Within LDA, Si5C3 (P-43m) is found to have a mean atomic volume of 12.1 Å3/atom.